trigonal Hf2ZrS2Se4 [P-3m1], Sb_Zr center, 1 in 4
functional: r²SCAN+D3(BJ)
lattice constant a: 3.739 Å
lattice constant c: 18.29 Å
mean distance from the doped site to its 6 nearest neighbours: 2.717 Å
change in volume per atom: 0.838 %

(001)-oriented orthorhombic PtPd2Cu surface [Cmcm], 9.6 Å film
functional: r²SCAN+D3(BJ)
surface energy: 2.30 J/m²

hexagonal Ta4Nb3N7 [P-6m2]
functional: MACE-MPA-0 (machine-learned potential)
elastic constant C44: 122.7 GPa
Poisson's ratio (Hill average): 0.312

rhombohedral CaAuAl4Ge2 [R-3m], Ge_Au^× center, 32-atom cell, from the pure elements
functional: r²SCAN
defect formation energy: 1.93 eV

orthorhombic ordered In0.25Al0.75P0.5Sb0.5 [Cmm2], Al_In^× center, 32-atom cell, from the pure elements
functional: PET-OMat-S+D3(BJ) (machine-learned potential)
defect formation energy: -0.41 eV

orthorhombic ordered Sc0.5In0.5N [Pmc21]
functional: GGA-PBEsol
energy of formation: -0.87 eV per atom

tetragonal IrPt [P4/nmm]
functional: GGA-PBEsol
volume: 14.6 Å³ per atom

tetragonal SrAu2P [I-4m2]
functional: r²SCAN
elastic constant C13: 45.65 GPa
elastic constant C33: 134.9 GPa
elastic constant C44: 6.83 GPa
Poisson's ratio (Hill average): 0.380

Mg2C3 [C2/m], Li substituting for Mg, 1 in 24
functional: r²SCAN
lattice constant a: 4.712 Å
lattice constant b: 4.683 Å
lattice constant c: 5.096 Å
mean distance from the doped site to its 6 nearest neighbours: 2.393 Å
change in volume per atom: 0.250 %

monoclinic Ti4Ta4C7N [C2/m], close pair
functional: r²SCAN+SOC
remark: doubtful: it includes the strain energy of another functional's geometry
interaction energy of the pair (negative for attraction): 0.118 eV

tetragonal Ti4MoN4 [I4/m]
functional: HSE
density of states within about 0.2 eV of the Fermi level: 0.203 states/eV per atom

Mn2Au3Al [P4mm]
functional: HSE
density of states within about 0.2 eV of the Fermi level: 0.215 states/eV per atom
spin polarisation near the Fermi level: 9.49 %
largest spin moment on one atom: 4.446 μB

In4As3Sb [I-42m], Sn substituting for As (site 2 of 2), 1 in 12
functional: HSE
computed gap between filled and empty levels: 0.000 eV
largest spin moment on one atom: 0.206 μB

(11-20)-oriented rhombohedral ordered In0.5GaAl0.5O3 surface [R-3], 10.3 Å film
functional: PBEsol+D3
remark: doubtful: it includes the strain energy of another functional's geometry
surface energy: 1.68 J/m²

Sr2TiPd3As4 [P-4m2], Ba substituting for Sr, 25% Ba
functional: r²SCAN
density of states within about 0.4 eV of the Fermi level: 0.475 states/eV per atom

tetragonal ordered Ga0.4Al0.6P [I-4m2], S_P center (site 1 of 3), 1 in 25
functional: PBEsol+D3(BJ)
remark: doubtful: it includes the strain energy of another functional's geometry
substitution energy: -0.20 eV

(10-10)-oriented hexagonal MgAu2Ga surface [P63/mmc], 7.6 Å film
functional: vdW-DF-cx
remark: doubtful: it includes the strain energy of another functional's geometry
surface energy: 1.52 J/m²

orthorhombic Sc6ZnCd4Si [Amm2]
functional: MACE-MPA-0 (machine-learned potential)
volume: 20.9 Å³ per atom

Hf2TaSe6 [C2/m], sheet, 2 layers
functional: r²SCAN+D3(BJ)
density of states within about 0.2 eV of the Fermi level: 0.312 states/eV per atom

(110)-oriented orthorhombic CoGa2Al6 surface [Immm], 13.5 Å film
functional: GGA-PBEsol
density of states within about 0.2 eV of the Fermi level: 0.237 states/eV per atom

CoPSe [P21/c], Si substituting for P, 1 in 8
functional: PET-OMat-S (machine-learned potential)
substitution energy: 0.49 eV

(0001)-oriented rhombohedral Ti2Pt3Zn2 surface [R-3m], 6.6 Å film
functional: HSE
work function: 4.40 eV

(100)-oriented orthorhombic Al3B2As5 surface [Imm2], 3.7 Å film
functional: GGA-PBEsol
computed smallest direct gap: 1.379 eV

monoclinic La6SbBi5 [C2/m]
functional: GGA-PBEsol
elastic Debye temperature: 192.5 K

cubic LaYRu4 [F-43m]
functional: r²SCAN
density of states within about 0.4 eV of the Fermi level: 1.267 states/eV per atom

tetragonal Mn2B (dimanganese boride) [I4/mcm], S_B center, 1 in 8
functional: GGA-PBEsol
substitution energy: 1.62 eV

ZrTiN2 [P-3m1], (10-10) surface, 3.6 Å film
functional: r²SCAN
mean distance to the nearest neighbour: 1.999 Å
distance between the film's outermost nuclei: 3.810 Å
shortest distance between two atoms: 1.848 Å

rhombohedral TiZn6 [R-3m], Ti_Zn^× center (next to 3 Ti and 8 Zn), 28-atom cell
functional: GGA-PBEsol
density of states within about 0.4 eV of the Fermi level: 0.493 states/eV per atom

Y3Ir2NiAl3 [P-62m], (10-10) surface, 6.0 Å film
functional: HSE
density of states within about 0.2 eV of the Fermi level: 0.559 states/eV per atom

monoclinic ordered MoVS2.5Te1.5 [Cm]
functional: PBEsol+DMFT
largest lasting moment of a d shell in the paramagnet: 0.387 μB
largest instantaneous moment of a d shell: 1.895 μB

monoclinic La2YScO6 [P21/c]
functional: HSE
computed smallest direct gap: 6.163 eV

monoclinic In2Ga3P3S3 [Pm], V_S^× center (2-fold site), 33-atom cell
functional: HSE
computed widest gap near the Fermi level: 1.573 eV
computed gap between filled and empty levels: 1.573 eV